At the r²SCAN level, Fe5B2Ge (I4/mcm) shows a calculated bandgap energy of 0.00 eV.

According to HSE06, the (101) surface of tetragonal Ba3Ni2O6 (barium nickel oxide) (I4/mmm) (d_slab = 11.4 Å) has an IP of 5.07 eV.

According to PBEsol, a hexagonal intermetallic Zr3Ir2RhAl3(10-10) slab (P-62m) (d_slab = 18.3 Å) has a WF of 4.01 eV.

At the PBEsol level, rhombohedral CaSnN2 (calcium tin nitride) (R-3m) shows a single-crystal elastic constant C44 of 89.32 GPa, a Poisson's ratio (Hill) of 0.236, a longitudinal wave velocity of the polycrystalline aggregate of 6.888 km/s, a speed of sound (shear waves, polycrystal) of 4.046 km/s and a θ_D from elastic constants of 568.0 K.

At the SevenNet-0 (machine-learned potential) level, CaHfO3 (R-3) shows a V/N of 13.8 Å^3/atom.

According to PBEsol, a neutral Si vacancy in hexagonal YAuSi (yttrium gold silicide) (P6_3/mmc) (pure-element reservoirs, 24-atom supercell) has a formation energy E_f of 2.05 eV.

At the HSE12s level, a trigonal intermetallic Ti5V7(10-10) slab (P-3m1) (d_slab = 4.3 Å) shows a WF of 4.07 eV.

At the r²SCAN level, the (100) surface of MgCu2SiSe4 (I-42m) (8.5 Å film) (remark: doubtful: the cells may differ in a second way, such as a distortion that only some of them made, so their differences needn't come from the stated change) shows a specific surface energy of 0.88 J/m2.

At the MACE-MPA-0 (machine-learned potential) level, a neutral Cu vacancy (next to 8 Pd and 4 Sn) in cabriite (Pd2CuSn) (pure-element reservoirs, 32-atom supercell) shows a formation energy E_f of 0.39 eV.

At the HSE06 level, monoclinic Pb2HgSnTeSe3 (Pm) shows an average DOS within approximately ±0.4 eV of the Fermi level of 0.071 states/eV per atom.

According to r²SCAN, a monoclinic intermetallic V6Mo2Mn(010) slab (C2/m) (d_slab = 8.5 Å) has a mean nearest-neighbour distance of 2.500 Å, a film thickness t from the outermost nuclear positions of 6.477 Å and a minimum distance between any two atoms of 2.465 Å.

At the mBJ level, a Be substitutional in hexagonal-diamond Ge (25% Be doping) shows a R(589 nm) of 36.29 %, an optical constant n at 589 nm of 1.103, an extinction coefficient k at 589 nm of 1.582, an optical constant n at 193 nm of 1.115 and an extinction coefficient k at 193 nm of 2.396.

According to PBEsol, a trigonal InGeO3(10-10) slab (P-31m) (d_slab = 18.5 Å) has a specific surface energy of 1.04 J/m2.

At the HSE06 level, tetragonal intermetallic V8Pt (I4/mmm) shows an average DOS within approximately ±0.2 eV of the Fermi level of 0.733 states/eV per atom.

At the r²SCAN+SOC level, the (110) surface of CaMg2Y3 (P4/mmm) (10.6 Å film) shows an average DOS within approximately ±0.2 eV of the Fermi level of 1.295 states/eV per atom.

According to MS0, a monoclinic ordered PbS0.75Se0.25(001) slab (P2_1/m) (d_slab = 11.9 Å) (remark: doubtful: it includes the strain energy of another functional's geometry) has a specific surface energy of 0.17 J/m2.